Simulation summary

Formula; Space group; Theory; Formation enthalpy [eV per atom]
Al3Pd2RhHf3; P-62m; DFT (r2SCAN); -0.80
VScCa2O6; P21/c; DFT (r2SCAN); -3.24
In2ZnMg4Sr; R-3m; DFT (r2SCAN); -0.16
Li2Rb2SiO4; P-1; DFT (r2SCAN); -2.39
La2Pd4Ga3Sb; P-4m2; DFT (r2SCAN); -0.88
Np3Tl4LiTe8; R-3m; r²SCAN+rVV10; -0.87
Ni(NO3)3; Ima2; r²SCAN+U; -0.42
MgCa8; I4/mmm; DFT (r2SCAN); 0.00